## Pb3Ge2S2Se3 (R3m)
r²SCAN results
remark: without LO-TO splitting
highest phonon wavenumber at q = 0 (without LO–TO splitting): 238 1/cm

## YTiGe (P4/nmm)
PET-OMat-S (machine-learned potential) results
remark: without LO-TO splitting
highest phonon wavenumber at q = 0 (without LO–TO splitting): 263 1/cm

## Ti4WNi3 (P4/mmm)
GGA-PBEsol results
remark: without LO-TO splitting
highest phonon wavenumber at q = 0 (without LO–TO splitting): 322 1/cm

## Cd3Hg5S6Se2 (P3m1)
GGA-PBEsol results
remark: without LO-TO splitting
highest phonon wavenumber at q = 0 (without LO–TO splitting): 285 1/cm

## ScAgHfS4 (Imma)
PET-OMAD-S (machine-learned potential) results
remark: without LO-TO splitting
highest phonon wavenumber at q = 0 (without LO–TO splitting): 360 1/cm

## KHg2InSe4 (I222), +4.5% shear strain between [100] and [010]
GGA-PBEsol results
remark: without LO-TO splitting
highest phonon wavenumber at q = 0 (without LO–TO splitting): 242 1/cm

## Sn4C3Ge (I-42m)
PET-MAD-S 1.6 (machine-learned potential) results
remark: without LO-TO splitting
highest phonon wavenumber at q = 0 (without LO–TO splitting): 571 1/cm

## SrCuGe3 (I4mm)
GGA-PBEsol results
remark: without LO-TO splitting
highest phonon wavenumber at q = 0 (without LO–TO splitting): 224 1/cm